Relaxed structures from a DFT study of Cd on Zn's site at the Zn core of the 30° Shockley partial in ZnTe (F-43m)

They can include metastable forms and reference structures, such as a clean host or a free molecule. Learned potentials proposed many of the starting structures, and made any amorphous part.

The host alone in the perfect supercell (288 Te and 288 Zn atoms), relaxed in r2SCAN:
576
Lattice="22.469 -21.184 0 22.469 21.184 0 0 0 17.2967" pbc="T T T"
Te 22.469 -18.536 0
Zn 24.966 -17.653 0
Te 17.476 -15.005 0
Te 24.966 -15.005 0
Zn 19.973 -14.123 0
Zn 27.462 -14.123 0
Te 12.483 -11.475 0
Te 19.973 -11.475 0
Te 27.462 -11.475 0
Zn 14.979 -10.592 0
Zn 22.469 -10.592 0
Zn 29.959 -10.592 0
Te 14.979 -7.944 0
Te 22.469 -7.944 0
Te 29.959 -7.944 0
Zn 9.986 -7.061 0
Zn 17.476 -7.061 0
Zn 24.966 -7.061 0
Zn 32.455 -7.061 0
Te 9.986 -4.413 0
Te 17.476 -4.413 0
Te 24.966 -4.413 0
Te 32.455 -4.413 0
Te 39.945 -4.413 0
Zn 4.993 -3.531 0
Zn 12.483 -3.531 0
Zn 19.973 -3.531 0
Zn 27.462 -3.531 0
Zn 34.952 -3.531 0
Te 4.993 -0.883 0
Te 12.483 -0.883 0
Te 19.973 -0.883 0
Te 27.462 -0.883 0
Te 34.952 -0.883 0
Te 42.442 -0.883 0
Zn 0 0 0
Zn 7.49 0 0
Zn 14.979 0 0
Zn 22.469 0 0
Zn 29.959 0 0
Zn 37.448 0 0
Te 7.49 2.648 0
Te 14.979 2.648 0
Te 22.469 2.648 0
Te 29.959 2.648 0
Te 37.448 2.648 0
Zn 9.986 3.531 0
Zn 17.476 3.531 0
Zn 24.966 3.531 0
Zn 32.455 3.531 0
Zn 39.945 3.531 0
Te 9.986 6.179 0
Te 17.476 6.179 0
Te 24.966 6.179 0
Te 32.455 6.179 0
Zn 12.483 7.061 0
Zn 19.973 7.061 0
Zn 27.462 7.061 0
Zn 34.952 7.061 0
Te 12.483 9.709 0
Te 19.973 9.709 0
Te 27.462 9.709 0
Zn 14.979 10.592 0
Zn 22.469 10.592 0
Zn 29.959 10.592 0
Te 14.979 13.24 0
Te 22.469 13.24 0
Te 29.959 13.24 0
Zn 17.476 14.123 0
Zn 24.966 14.123 0
Te 24.966 16.771 0
Zn 19.973 17.653 0
Zn 21.221 -17.653 2.162
Te 21.221 -15.005 2.162
Te 28.71 -15.005 2.162
Zn 16.228 -14.123 2.162
Zn 23.717 -14.123 2.162
Te 16.228 -11.475 2.162
Te 23.717 -11.475 2.162
Te 31.207 -11.475 2.162
Zn 11.235 -10.592 2.162
Zn 18.724 -10.592 2.162
Zn 26.214 -10.592 2.162
Te 11.235 -7.944 2.162
Te 18.724 -7.944 2.162
Te 26.214 -7.944 2.162
Te 33.704 -7.944 2.162
Zn 13.731 -7.061 2.162
Zn 21.221 -7.061 2.162
Zn 28.71 -7.061 2.162
Zn 36.2 -7.061 2.162
Te 6.241 -4.413 2.162
Te 13.731 -4.413 2.162
Te 21.221 -4.413 2.162
Te 28.71 -4.413 2.162
Te 36.2 -4.413 2.162
Zn 8.738 -3.531 2.162
Zn 16.228 -3.531 2.162
Zn 23.717 -3.531 2.162
Zn 31.207 -3.531 2.162
Zn 38.697 -3.531 2.162
Te 1.248 -0.883 2.162
Te 8.738 -0.883 2.162
Te 16.228 -0.883 2.162
Te 23.717 -0.883 2.162
Te 31.207 -0.883 2.162
Te 38.697 -0.883 2.162
Zn 3.745 0 2.162
Zn 11.235 0 2.162
Zn 18.724 0 2.162
Zn 26.214 0 2.162
Zn 33.703 0 2.162
Zn 41.193 0 2.162
Te 3.745 2.648 2.162
Te 11.235 2.648 2.162
Te 18.724 2.648 2.162
Te 26.214 2.648 2.162
Te 33.703 2.648 2.162
Te 41.193 2.648 2.162
Zn 6.241 3.531 2.162
Zn 13.731 3.531 2.162
Zn 21.221 3.531 2.162
Zn 28.71 3.531 2.162
Zn 36.2 3.531 2.162
Te 13.731 6.179 2.162
Te 21.221 6.179 2.162
Te 28.71 6.179 2.162
Te 36.2 6.179 2.162
Zn 8.738 7.061 2.162
Zn 16.228 7.061 2.162
Zn 23.717 7.061 2.162
Zn 31.207 7.061 2.162
Te 16.228 9.709 2.162
Te 23.717 9.709 2.162
Te 31.207 9.709 2.162
Zn 11.235 10.592 2.162
Zn 18.724 10.592 2.162
Zn 26.214 10.592 2.162
Te 18.724 13.24 2.162
Te 26.214 13.24 2.162
Zn 21.221 14.123 2.162
Zn 28.71 14.123 2.162
Te 21.221 16.771 2.162
Zn 23.717 17.653 2.162
Te 22.469 -18.536 4.324
Zn 24.966 -17.653 4.324
Te 17.476 -15.005 4.324
Te 24.966 -15.005 4.324
Zn 19.973 -14.123 4.324
Zn 27.462 -14.123 4.324
Te 12.483 -11.475 4.324
Te 19.973 -11.475 4.324
Te 27.462 -11.475 4.324
Zn 14.979 -10.592 4.324
Zn 22.469 -10.592 4.324
Zn 29.959 -10.592 4.324
Te 14.979 -7.944 4.324
Te 22.469 -7.944 4.324
Te 29.959 -7.944 4.324
Zn 9.986 -7.061 4.324
Zn 17.476 -7.061 4.324
Zn 24.966 -7.061 4.324
Zn 32.455 -7.061 4.324
Te 9.986 -4.413 4.324
Te 17.476 -4.413 4.324
Te 24.966 -4.413 4.324
Te 32.455 -4.413 4.324
Te 39.945 -4.413 4.324
Zn 4.993 -3.531 4.324
Zn 12.483 -3.531 4.324
Zn 19.973 -3.531 4.324
Zn 27.462 -3.531 4.324
Zn 34.952 -3.531 4.324
Te 4.993 -0.883 4.324
Te 12.483 -0.883 4.324
Te 19.973 -0.883 4.324
Te 27.462 -0.883 4.324
Te 34.952 -0.883 4.324
Te 42.442 -0.883 4.324
Zn 0 0 4.324
Zn 7.49 0 4.324
Zn 14.979 0 4.324
Zn 22.469 0 4.324
Zn 29.959 0 4.324
Zn 37.448 0 4.324
Te 7.49 2.648 4.324
Te 14.979 2.648 4.324
Te 22.469 2.648 4.324
Te 29.959 2.648 4.324
Te 37.448 2.648 4.324
Zn 9.986 3.531 4.324
Zn 17.476 3.531 4.324
Zn 24.966 3.531 4.324
Zn 32.455 3.531 4.324
Zn 39.945 3.531 4.324
Te 9.986 6.179 4.324
Te 17.476 6.179 4.324
Te 24.966 6.179 4.324
Te 32.455 6.179 4.324
Zn 12.483 7.061 4.324
Zn 19.973 7.061 4.324
Zn 27.462 7.061 4.324
Zn 34.952 7.061 4.324
Te 12.483 9.709 4.324
Te 19.973 9.709 4.324
Te 27.462 9.709 4.324
Zn 14.979 10.592 4.324
Zn 22.469 10.592 4.324
Zn 29.959 10.592 4.324
Te 14.979 13.24 4.324
Te 22.469 13.24 4.324
Te 29.959 13.24 4.324
Zn 17.476 14.123 4.324
Zn 24.966 14.123 4.324
Te 24.966 16.771 4.324
Zn 19.973 17.653 4.324
Zn 21.221 -17.653 6.486
Te 21.221 -15.005 6.486
Te 28.71 -15.005 6.486
Zn 16.228 -14.123 6.486
Zn 23.717 -14.123 6.486
Te 16.228 -11.475 6.486
Te 23.717 -11.475 6.486
Te 31.207 -11.475 6.486
Zn 11.235 -10.592 6.486
Zn 18.724 -10.592 6.486
Zn 26.214 -10.592 6.486
Te 11.235 -7.944 6.486
Te 18.724 -7.944 6.486
Te 26.214 -7.944 6.486
Te 33.704 -7.944 6.486
Zn 13.731 -7.061 6.486
Zn 21.221 -7.061 6.486
Zn 28.71 -7.061 6.486
Zn 36.2 -7.061 6.486
Te 6.241 -4.413 6.486
Te 13.731 -4.413 6.486
Te 21.221 -4.413 6.486
Te 28.71 -4.413 6.486
Te 36.2 -4.413 6.486
Zn 8.738 -3.531 6.486
Zn 16.228 -3.531 6.486
Zn 23.717 -3.531 6.486
Zn 31.207 -3.531 6.486
Zn 38.697 -3.531 6.486
Te 1.248 -0.883 6.486
Te 8.738 -0.883 6.486
Te 16.228 -0.883 6.486
Te 23.717 -0.883 6.486
Te 31.207 -0.883 6.486
Te 38.697 -0.883 6.486
Zn 3.745 0 6.486
Zn 11.235 0 6.486
Zn 18.724 0 6.486
Zn 26.214 0 6.486
Zn 33.703 0 6.486
Zn 41.193 0 6.486
Te 3.745 2.648 6.486
Te 11.235 2.648 6.486
Te 18.724 2.648 6.486
Te 26.214 2.648 6.486
Te 33.703 2.648 6.486
Te 41.193 2.648 6.486
Zn 6.241 3.531 6.486
Zn 13.731 3.531 6.486
Zn 21.221 3.531 6.486
Zn 28.71 3.531 6.486
Zn 36.2 3.531 6.486
Te 13.731 6.179 6.486
Te 21.221 6.179 6.486
Te 28.71 6.179 6.486
Te 36.2 6.179 6.486
Zn 8.738 7.061 6.486
Zn 16.228 7.061 6.486
Zn 23.717 7.061 6.486
Zn 31.207 7.061 6.486
Te 16.228 9.709 6.486
Te 23.717 9.709 6.486
Te 31.207 9.709 6.486
Zn 11.235 10.592 6.486
Zn 18.724 10.592 6.486
Zn 26.214 10.592 6.486
Te 18.724 13.24 6.486
Te 26.214 13.24 6.486
Zn 21.221 14.123 6.486
Zn 28.71 14.123 6.486
Te 21.221 16.771 6.486
Zn 23.717 17.653 6.486
Te 22.469 -18.536 8.648
Zn 24.966 -17.653 8.648
Te 17.476 -15.005 8.648
Te 24.966 -15.005 8.648
Zn 19.973 -14.123 8.648
Zn 27.462 -14.123 8.648
Te 12.483 -11.475 8.648
Te 19.973 -11.475 8.648
Te 27.462 -11.475 8.648
Zn 14.979 -10.592 8.648
Zn 22.469 -10.592 8.648
Zn 29.959 -10.592 8.648
Te 14.979 -7.944 8.648
Te 22.469 -7.944 8.648
Te 29.959 -7.944 8.648
Zn 9.986 -7.061 8.648
Zn 17.476 -7.061 8.648
Zn 24.966 -7.061 8.648
Zn 32.455 -7.061 8.648
Te 9.986 -4.413 8.648
Te 17.476 -4.413 8.648
Te 24.966 -4.413 8.648
Te 32.455 -4.413 8.648
Te 39.945 -4.413 8.648
Zn 4.993 -3.531 8.648
Zn 12.483 -3.531 8.648
Zn 19.973 -3.531 8.648
Zn 27.462 -3.531 8.648
Zn 34.952 -3.531 8.648
Te 4.993 -0.883 8.648
Te 12.483 -0.883 8.648
Te 19.973 -0.883 8.648
Te 27.462 -0.883 8.648
Te 34.952 -0.883 8.648
Te 42.442 -0.883 8.648
Zn 0 0 8.648
Zn 7.49 0 8.648
Zn 14.979 0 8.648
Zn 22.469 0 8.648
Zn 29.959 0 8.648
Zn 37.448 0 8.648
Te 7.49 2.648 8.648
Te 14.979 2.648 8.648
Te 22.469 2.648 8.648
Te 29.959 2.648 8.648
Te 37.448 2.648 8.648
Zn 9.986 3.531 8.648
Zn 17.476 3.531 8.648
Zn 24.966 3.531 8.648
Zn 32.455 3.531 8.648
Zn 39.945 3.531 8.648
Te 9.986 6.179 8.648
Te 17.476 6.179 8.648
Te 24.966 6.179 8.648
Te 32.455 6.179 8.648
Zn 12.483 7.061 8.648
Zn 19.973 7.061 8.648
Zn 27.462 7.061 8.648
Zn 34.952 7.061 8.648
Te 12.483 9.709 8.648
Te 19.973 9.709 8.648
Te 27.462 9.709 8.648
Zn 14.979 10.592 8.648
Zn 22.469 10.592 8.648
Zn 29.959 10.592 8.648
Te 14.979 13.24 8.648
Te 22.469 13.24 8.648
Te 29.959 13.24 8.648
Zn 17.476 14.123 8.648
Zn 24.966 14.123 8.648
Te 24.966 16.771 8.648
Zn 19.973 17.653 8.648
Zn 21.221 -17.653 10.81
Te 21.221 -15.005 10.81
Te 28.71 -15.005 10.81
Zn 16.228 -14.123 10.81
Zn 23.717 -14.123 10.81
Te 16.228 -11.475 10.81
Te 23.717 -11.475 10.81
Te 31.207 -11.475 10.81
Zn 11.235 -10.592 10.81
Zn 18.724 -10.592 10.81
Zn 26.214 -10.592 10.81
Te 11.235 -7.944 10.81
Te 18.724 -7.944 10.81
Te 26.214 -7.944 10.81
Te 33.704 -7.944 10.81
Zn 13.731 -7.061 10.81
Zn 21.221 -7.061 10.81
Zn 28.71 -7.061 10.81
Zn 36.2 -7.061 10.81
Te 6.241 -4.413 10.81
Te 13.731 -4.413 10.81
Te 21.221 -4.413 10.81
Te 28.71 -4.413 10.81
Te 36.2 -4.413 10.81
Zn 8.738 -3.531 10.81
Zn 16.228 -3.531 10.81
Zn 23.717 -3.531 10.81
Zn 31.207 -3.531 10.81
Zn 38.697 -3.531 10.81
Te 1.248 -0.883 10.81
Te 8.738 -0.883 10.81
Te 16.228 -0.883 10.81
Te 23.717 -0.883 10.81
Te 31.207 -0.883 10.81
Te 38.697 -0.883 10.81
Zn 3.745 0 10.81
Zn 11.235 0 10.81
Zn 18.724 0 10.81
Zn 26.214 0 10.81
Zn 33.703 0 10.81
Zn 41.193 0 10.81
Te 3.745 2.648 10.81
Te 11.235 2.648 10.81
Te 18.724 2.648 10.81
Te 26.214 2.648 10.81
Te 33.703 2.648 10.81
Te 41.193 2.648 10.81
Zn 6.241 3.531 10.81
Zn 13.731 3.531 10.81
Zn 21.221 3.531 10.81
Zn 28.71 3.531 10.81
Zn 36.2 3.531 10.81
Te 13.731 6.179 10.81
Te 21.221 6.179 10.81
Te 28.71 6.179 10.81
Te 36.2 6.179 10.81
Zn 8.738 7.061 10.81
Zn 16.228 7.061 10.81
Zn 23.717 7.061 10.81
Zn 31.207 7.061 10.81
Te 16.228 9.709 10.81
Te 23.717 9.709 10.81
Te 31.207 9.709 10.81
Zn 11.235 10.592 10.81
Zn 18.724 10.592 10.81
Zn 26.214 10.592 10.81
Te 18.724 13.24 10.81
Te 26.214 13.24 10.81
Zn 21.221 14.123 10.81
Zn 28.71 14.123 10.81
Te 21.221 16.771 10.81
Zn 23.717 17.653 10.81
Te 22.469 -18.536 12.972
Zn 24.966 -17.653 12.972
Te 17.476 -15.005 12.972
Te 24.966 -15.005 12.972
Zn 19.973 -14.123 12.972
Zn 27.462 -14.123 12.972
Te 12.483 -11.475 12.972
Te 19.973 -11.475 12.972
Te 27.462 -11.475 12.972
Zn 14.979 -10.592 12.972
Zn 22.469 -10.592 12.972
Zn 29.959 -10.592 12.972
Te 14.979 -7.944 12.972
Te 22.469 -7.944 12.972
Te 29.959 -7.944 12.972
Zn 9.986 -7.061 12.972
Zn 17.476 -7.061 12.972
Zn 24.966 -7.061 12.972
Zn 32.455 -7.061 12.972
Te 9.986 -4.413 12.972
Te 17.476 -4.413 12.972
Te 24.966 -4.413 12.972
Te 32.455 -4.413 12.972
Te 39.945 -4.413 12.972
Zn 4.993 -3.531 12.972
Zn 12.483 -3.531 12.972
Zn 19.973 -3.531 12.972
Zn 27.462 -3.531 12.972
Zn 34.952 -3.531 12.972
Te 4.993 -0.883 12.972
Te 12.483 -0.883 12.972
Te 19.973 -0.883 12.972
Te 27.462 -0.883 12.972
Te 34.952 -0.883 12.972
Te 42.442 -0.883 12.972
Zn 0 0 12.972
Zn 7.49 0 12.972
Zn 14.979 0 12.972
Zn 22.469 0 12.972
Zn 29.959 0 12.972
Zn 37.448 0 12.972
Te 7.49 2.648 12.972
Te 14.979 2.648 12.972
Te 22.469 2.648 12.972
Te 29.959 2.648 12.972
Te 37.448 2.648 12.972
Zn 9.986 3.531 12.972
Zn 17.476 3.531 12.972
Zn 24.966 3.531 12.972
Zn 32.455 3.531 12.972
Zn 39.945 3.531 12.972
Te 9.986 6.179 12.972
Te 17.476 6.179 12.972
Te 24.966 6.179 12.972
Te 32.455 6.179 12.972
Zn 12.483 7.061 12.972
Zn 19.973 7.061 12.972
Zn 27.462 7.061 12.972
Zn 34.952 7.061 12.972
Te 12.483 9.709 12.972
Te 19.973 9.709 12.972
Te 27.462 9.709 12.972
Zn 14.979 10.592 12.972
Zn 22.469 10.592 12.972
Zn 29.959 10.592 12.972
Te 14.979 13.24 12.972
Te 22.469 13.24 12.972
Te 29.959 13.24 12.972
Zn 17.476 14.123 12.972
Zn 24.966 14.123 12.972
Te 24.966 16.771 12.972
Zn 19.973 17.653 12.972
Zn 21.221 -17.653 15.135
Te 21.221 -15.005 15.135
Te 28.71 -15.005 15.135
Zn 16.228 -14.123 15.135
Zn 23.717 -14.123 15.135
Te 16.228 -11.475 15.135
Te 23.717 -11.475 15.135
Te 31.207 -11.475 15.135
Zn 11.235 -10.592 15.135
Zn 18.724 -10.592 15.135
Zn 26.214 -10.592 15.135
Te 11.235 -7.944 15.135
Te 18.724 -7.944 15.135
Te 26.214 -7.944 15.135
Te 33.704 -7.944 15.135
Zn 13.731 -7.061 15.135
Zn 21.221 -7.061 15.135
Zn 28.71 -7.061 15.135
Zn 36.2 -7.061 15.135
Te 6.241 -4.413 15.135
Te 13.731 -4.413 15.135
Te 21.221 -4.413 15.135
Te 28.71 -4.413 15.135
Te 36.2 -4.413 15.135
Zn 8.738 -3.531 15.135
Zn 16.228 -3.531 15.135
Zn 23.717 -3.531 15.135
Zn 31.207 -3.531 15.135
Zn 38.697 -3.531 15.135
Te 1.248 -0.883 15.135
Te 8.738 -0.883 15.135
Te 16.228 -0.883 15.135
Te 23.717 -0.883 15.135
Te 31.207 -0.883 15.135
Te 38.697 -0.883 15.135
Zn 3.745 0 15.135
Zn 11.235 0 15.135
Zn 18.724 0 15.135
Zn 26.214 0 15.135
Zn 33.703 0 15.135
Zn 41.193 0 15.135
Te 3.745 2.648 15.135
Te 11.235 2.648 15.135
Te 18.724 2.648 15.135
Te 26.214 2.648 15.135
Te 33.703 2.648 15.135
Te 41.193 2.648 15.135
Zn 6.241 3.531 15.135
Zn 13.731 3.531 15.135
Zn 21.221 3.531 15.135
Zn 28.71 3.531 15.135
Zn 36.2 3.531 15.135
Te 13.731 6.179 15.135
Te 21.221 6.179 15.135
Te 28.71 6.179 15.135
Te 36.2 6.179 15.135
Zn 8.738 7.061 15.135
Zn 16.228 7.061 15.135
Zn 23.717 7.061 15.135
Zn 31.207 7.061 15.135
Te 16.228 9.709 15.135
Te 23.717 9.709 15.135
Te 31.207 9.709 15.135
Zn 11.235 10.592 15.135
Zn 18.724 10.592 15.135
Zn 26.214 10.592 15.135
Te 18.724 13.24 15.135
Te 26.214 13.24 15.135
Zn 21.221 14.123 15.135
Zn 28.71 14.123 15.135
Te 21.221 16.771 15.135
Zn 23.717 17.653 15.135
